{"formula": "Mo(110) (clean surface)", "case": "surface Mo atom (bonded to 10 Mo, and to Cl of the adsorbate; level with the adsorbate-free surface's top heavy atom; one of 6 alike) beside intact adsorbed MoCl5, coverage 0.89 per nm²", "xc": "r2SCAN+rVV10", "remark": "may be in another magnetic state; at best metastable, as a reacted form is lower", "d_min(Mo–Mo) [Å]": 2.66, "longest Mo-Mo bond distance [Å]": 3.17, "length of the Mo-Cl bond to the adsorbed species [Å]": 2.68}
{"formula": "beta-Si3N4", "sg": "P63/m", "case": "Rh on Si's site, in its lowest form at each charge", "xc": "HSE06", "remark": "not checked against measurements", "relaxation volume of the defect with charge 0 [Å³]": 5.8}
{"formula": "bare Pnma-NiSi(010) (shortest cell edge along b)", "case": "surface Ni atom (bonded to 4 Si, and to Mo of the adsorbate; 0.1 Å above the adsorbate-free surface's top heavy atom) beside reacted Mo(CO)6 (split into C5MoO5 (on Ni and Si) and CO (on Ni)), coverage 0.89 per nm²", "xc": "PBEsol ΔSCF on r2SCAN+rVV10 geometries", "remark": "its lab check passed, but had no case like this; the thin slab distorts; the surface is metastable, as it has a lower form; other products may be lower", "Ni 2p3/2 CLS relative to the substrate component [eV]": -0.77}
{"formula": "gaseous Se(OMe)2", "case": "name: dimethoxoselenium", "xc": "ωB97M-V//ωB97X-D3(BJ)", "remark": "not checked against measurements", "vertical ionisation energy (VIE) [eV]": 8.69, "adiabatic IP [eV]": 8.23, "adiabatic electron affinity (EA_a) [eV]": 0.75}
{"formula": "amorphous SiO2 with 4.1 OH per nm²", "case": "band of the symmetric C-H stretch of CH3 bonded to N (2 modes per cell) at the reacting site after the step O-H* + SiMe3(NMe2) → O-SiMe2(NMe2)* + CH4, 1.5 nm² cell", "xc": "rev-vdW-DF2", "remark": "not checked against measurements; one small patch, and a learned potential made the glass; the product may have lower forms", "IR intensity per cell with the field normal to the surface [km/mol]": 11}
{"formula": "CH₃N(CH₃)CHCH(CH₃)O adsorbed on the Si-terminated NiSi₂(111) surface", "xc": "r2SCAN+rVV10//rev-vdW-DF2", "remark": "the same calculation in rev-vdW-DF2 missed its lab check", "formation energy referenced to gas-phase CH₄, H₂O, NH₃ and H₂ [eV]": 3.97}
{"formula": "CuAl₂", "sg": "I4/mcm", "case": "I at a vacancy trap on the Cu sublattice, I next to 3 Cu and 10 Al, one Al atom moved from its own site to a site of Cu", "xc": "RPBE on rescaled r2SCAN geometries", "remark": "not checked against measurements; the small cell strains the interstitial, raising its energy", "interstitial I–vacancy binding energy without zero-point correction (positive = attractive) [eV]": 1.86, "I–vacancy binding energy (relative to interstitial I, positive for attraction, with r2SCAN ZPE correction) [eV]": 1.85}
{"formula": "gas-phase ligand exchange Hf(N(CH3)2)4 + BH3 → HfH(N(CH3)2)3 + BH2N(CH3)2", "xc": "PW6B95-D3(BJ)//ωB97X-D3(BJ)", "remark": "not checked against measurements", "ΔH of reaction at 298 K [kJ mol⁻¹]": -78.9}
{"formula": "D019 Al3Y(0001) with one adsorbed C atom per cell", "case": "137 Å² surface cell", "xc": "PBEsol + Boltzmann transport", "remark": "the same calculation in r2SCAN missed its lab check on pure metals; includes a change of the whole surface's reconstruction", "diffuse scattering fraction 1 - p (0 for specular scattering)": 0.719, "resistivity size-effect coefficient per surface, Δρ × t, thick-film limit [μΩ cm nm]": 43.79, "non-specular (diffuse) scattering cross section per defect [Å²]": 53.2, "Δ(ρd) at 1 defect/nm², relative to the clean surface [μΩ cm nm]": 32.41}
{"formula": "transition state of the gas-phase oxidative addition IrCp(CO) + SiH2Cl2 → Ir(SiH2Cl)CpCl(CO)", "case": "triplet path", "xc": "ωB97X-D3(BJ)", "imaginary-mode wavenumber (magnitude) [cm-1]": 66, "Hirshfeld fragment charge (first reactant) [e]": 0.37, "total spin population on the atoms of the first reactant": 1.47}
{"formula": "amorphous InGaZnO_x (In/Ga/Zn molar ratio 1/3/6)", "case": "Zn atom (bonded to 4 O; to 5 O without the defect; 3.78 Å from the defect) at an O vacancy holding one H (charge -1; as H on metal; the missing O was bonded to 2 Ga and 2 Zn; nearest metals Ga at 1.3 Å, Zn at 1.8 Å, Zn at 2.0 Å, Zn at 3.1 Å and Ga at 3.6 Å)", "xc": "r2SCAN", "remark": "such values missed their lab check; a learned potential made the glass; metals trap two of the electrons, and in HSE06 such forms are almost never as stable as charge +1; includes a lasting rearrangement of the glass", "⁶⁷Zn quadrupolar coupling constant C_Q [MHz]": -13.4, "quadrupolar asymmetry parameter ηQ": 0.55}
{"formula": "In-Gd co-doped wurtzite AlN with 16.7% In and 16.7% Gd on the cation sites", "case": "stress-free, one quasi-random Al32In8Gd8N48 cell, single domain", "xc": "LDA", "remark": "not checked against measurements", "C11 [GPa]": 278, "C12 [GPa]": 133, "C13 [GPa]": 116, "C33 [GPa]": 277, "C44 [GPa]": 75}
{"formula": "SiMe3(NHSiMe3) adsorbed on fluorinated monoclinic HfO2(-111), with 18.3 F per nm²", "case": "coverage 0.76 per nm², intact", "xc": "r2SCAN+rVV10", "remark": "the surface is metastable, as it has a lower form; a bond of the surface opens", "shortest adsorbate–surface H–Hf distance [Å]": 2.66, "shortest N-H···F hydrogen bond length, from adsorbate H to acceptor F [Å]": 2.17, "largest change in silicon-carbon bond length on adsorption [Å]": 0.021}
{"formula": "bare Cu(111) slab", "case": "HfCl4 adsorbed on a full inhibitor layer of butyl(dimethylamino)dimethylsilane (bound by SiMe2(nBu)(NMe2) → SiC8H20N* + ½ H2; 1.3 per nm²), 1.48 nm² cell", "xc": "r2SCAN+rVV10", "remark": "it binds more strongly between the inhibitors", "shortest chlorine–copper distance, from the molecule to the surface [Å]": 3.29, "height of the precursor Hf atom above the topmost heavy atom of the undisturbed layer [Å]": 0.8, "Q_Bader(adsorbate) [e]": -0.04}
{"formula": "gaseous Sc(NH2)", "case": "name: amidoscandium", "xc": "PBE0-D3(BJ)//ωB97X-D3(BJ)", "remark": "not checked against measurements; not a one-electron transition, so may not be a spectrum's first strong band", "vertical ionisation energy (VIE) [eV]": 5.95}
{"formula": "amorphous TiO2 with 4.1 OH per nm²", "case": "reaction [C6H6N]* + MoCl5 → Cl* + [C6H6N]MoCl4 at a full inhibitor layer of aniline (bound by aniline + OH* → C6H6N* + H2O; 2.7 per nm²), 1.46 nm² cell, gas at 10 Pa", "xc": "transition-state theory on optB88-vdW//r2SCAN+rVV10", "remark": "not checked against measurements; from a constrained structure, not a true saddle; one patch of a glass that a learned potential made; the products lie above the transition state; with estimated vibrations", "log10 of the reaction probability per impingement at T = 400 °C": 0.0}
{"formula": "O vacancy decorated with 2 H atoms near the amorphous Al₂O₃/amorphous InGa₃Zn₂O₈ interface", "case": "0.4 Å into the amorphous Al2O3 from interface 2", "xc": "HSE06", "remark": "one site in one model; the passivant doesn't stay bonded at the defect", "net spin moment, q = +4 [μB]": 0.00}
{"formula": "gaseous PtOF", "case": "name: fluorooxoplatinum", "xc": "ωB97X-D3(BJ)", "remark": "a ground state's spin is unsure", "zero-point vibrational energy [eV]": 0.116}
{"formula": "H interstitial near the interface between HfO₂/SiO₂ and Si₀.₇₅Ge₀.₂₅(001) strained to Si", "case": "0.6 Å into the amorphous SiO2 from interface 4, the lower (001) face of Si0.75Ge0.25 against SiO2, bonded to 2 Si at charge +1, bonded to 1 Si at charge -1, Fermi level at the VBM of Si0.75Ge0.25, against H2 molecules", "xc": "r2SCAN", "remark": "one site in one model; a lower state of another sort isn't counted; not checked against measurements", "E_form(q = 0) [eV]": 1.55}
{"formula": "CH₂OH(a) → HCHO(a) + H(a) on CoSi₂(110)-Co/Si", "xc": "harmonic transition-state theory on RPBE//rev-vdW-DF2", "log10 of the forward rate coefficient in s⁻¹ at 200 °C": 10.2, "log10 of the forward rate coefficient in s⁻¹ at 300 °C": 10.7, "log10 of the forward rate coefficient in s⁻¹ at 400 °C": 11.1, "log10 of the reverse rate constant in s⁻¹ at 300 °C, per site at unit coverages": 3.7}
{"formula": "amorphous InGaZnO_x (In/Ga/Zn molar ratio 1/3/2)", "case": "In atom (bonded to 5 O; to 6 O without the defect; 2.40 Å from the defect) at an O vacancy (charge +2; the missing O was bonded to 1 In, 1 Ga and 1 Zn; nearest metals In at 2.4 Å, Zn at 2.4 Å, Ga at 3.2 Å, Ga at 3.3 Å and In at 3.4 Å)", "xc": "r2SCAN", "remark": "such values missed their lab check, which had only other elements; a learned potential made the glass; includes a lasting rearrangement of the glass", "¹¹⁵In quadrupole coupling C_Q (eQV_zz/h) [MHz]": -151, "quadrupolar asymmetry parameter ηQ": 0.85}
{"formula": "zinc-blende BP", "sg": "F-43m", "case": "Fe on B's site", "xc": "r2SCAN with HSE06 band edges", "remark": "this method missed its lab check on levels", "ZPL (e⁻ capture at q = +1) [eV]": 1.12}
{"formula": "AlMe3 adsorbed on Si0.5Ge0.5(100), with OH on each dimer's Si and H on its Ge, on alternate sides of the row", "case": "coverage 0.82 per nm², intact", "xc": "r2SCAN+rVV10", "remark": "one random arrangement of the alloy; at best metastable, as a reacted form is lower in r2SCAN+rVV10", "net QTAIM charge of the adsorbate [e]": 0.04, "adsorption-induced change in vacuum level, ΔE_vac [eV]": 0.57}
{"formula": "Mo(C₆H₆)₂ adsorbed on 4H-SiC(0001) with monolayer OH termination of the top Si atoms", "case": "coverage 1.02 per nm², intact", "xc": "r2SCAN+rVV10", "remark": "the gap nearly closes, so it's sensitive to the cell and method; an idealized termination", "shortest non-bonded adsorbate H to surface O distance [Å]": 2.37}
{"formula": "the gas-phase protolysis Ni(CH2CHCH2)Cp + HI → NiCpI + CH3CHCH2", "xc": "transition-state theory with Eckart tunneling on ωB97M-V//ωB97X-D3(BJ)", "remark": "this method missed its lab check on rates; needs a change of spin, so may be far slower", "log10 k (k in cm³ molecule⁻¹ s⁻¹, 100 °C, triplet path, high-pressure limit)": -20.4, "log10 k (k in cm³ molecule⁻¹ s⁻¹, 200 °C, triplet path, high-pressure limit)": -18.5, "log10 k (k in cm³ molecule⁻¹ s⁻¹, 300 °C, triplet path, high-pressure limit)": -17.2, "log10 k (k in cm³ molecule⁻¹ s⁻¹, 400 °C, triplet path, high-pressure limit)": -16.3}
{"formula": "amorphous Ga-Zn oxide (Ga:Zn = 1:5)", "case": "Ga atom (neighbours O at 1.82, 1.83 and 1.91 Å; nearest metal Zn at 2.52 Å; 4.7 Å from the defect) with the most spin in its sphere at an O vacancy holding one H (charge 0; as H on metal; the missing O was bonded to 1 Ga and 3 Zn; nearest metals Ga at 1.7 Å, Zn at 2.2 Å, Zn at 2.3 Å, Zn at 2.7 Å and Zn at 3.3 Å)", "xc": "LAK on r2SCAN geometries", "remark": "not checked against measurements; a learned potential made the glass; it may ionize in a larger cell; the isotropic part lacks core polarization; this form is never the stable one in HSE06", "⁶⁹Ga isotropic hyperfine coupling constant [MHz]": 1793, "smallest-magnitude principal value of the ⁶⁹Ga hyperfine tensor [MHz]": 1716, "⁶⁹Ga hyperfine coupling Ayy (intermediate-magnitude principal value) [MHz]": 1718, "largest-magnitude principal value of the ⁶⁹Ga hyperfine tensor [MHz]": 1944}
{"formula": "gaseous InCl(NH3)", "case": "name: amminechloroindium", "xc": "CCSD(T)//ωB97X-D3(BJ)", "remark": "not checked against measurements", "vertical ionisation energy (VIE) [eV]": 8.73, "adiabatic IP [eV]": 8.20, "EA_ad (anion is a loosely bound fragment complex) [eV]": 0.20, "E(neutral) − E(anion) at the optimised anion geometry (weakly bound fragments) [eV]": 0.66}
{"formula": "gaseous HfCl3(NMe2)⁻", "case": "doublet, anion of: trichloro(dimethylamido)hafnium", "xc": "ωB97X-D3(BJ)", "Hf(center)–Cl(ligand) distance [Å]": 2.449, "r(Hf-N) [Å]": 2.039, "minimum Cl-Hf-Cl angle [°]": 97, "widest angle at hafnium between two Hf–Cl bonds [°]": 140, "smallest ∠(Cl–Hf–N) [°]": 97, "largest Cl–Hf–N bond angle [°]": 136}
{"formula": "a single Pd adatom on two layers of pseudomorphic Pd on Ru(0001)", "xc": "r2SCAN+rVV10", "remark": "this method missed its lab check on metal adatoms; the added element's arrangement is assumed", "adatom adsorption energy E_ads (gas-phase atom as zero, negative if bound) [eV]": -3.205}
{"formula": "reaction Ti(NH2)(Cp)* → Ti(Cp)* + NH2* on N/Ti-terminated TiN(100)", "xc": "optB88-vdW//rev-vdW-DF2", "remark": "this method puts whole depositions too far uphill", "energy of reaction with all species adsorbed separately [eV]": 1.67}
{"formula": "O-site Cl dopant in amorphous InGaZnO (In/Ga/Zn = 3/2/1)", "case": "at an O site originally bonded to Ga at 1.97 Å, In at 2.12 Å, In at 2.19 Å, In at 2.22 Å", "xc": "HSE06", "remark": "a learned potential made the glass; not checked against measurements; one site in one model", "energy change on filling the oxygen vacancy from ½Cl₂ (charge 0 before and +1 after, Fermi level at the conduction band edge, negative if favourable) [eV]": -1.60, "energy change on filling the oxygen vacancy from ½Cl₂ (charge +2 before and +1 after, Fermi level at the conduction band edge, negative if favourable) [eV]": -1.45}
{"formula": "ZnInGaO₄", "sg": "R3m", "case": "cobalt on the gallium site (Co_Ga), ordered model, neutral, 2 unpaired electrons, 1e20 defects/cm³, averaged over directions", "xc": "PBEsol (partly with r2SCAN force constants) + T-matrix and Boltzmann transport", "remark": "the same calculation in r2SCAN missed its lab check; leaves out scattering by the defect's spin or reorientation; the real, disordered material conducts heat much less well", "lattice thermal conductivity κL at 200 K [W m⁻¹ K⁻¹]": 39.5, "lattice thermal conductivity κL at 400 K [W m⁻¹ K⁻¹]": 15.9, "lattice thermal conductivity κL at 600 K [W m⁻¹ K⁻¹]": 9.89}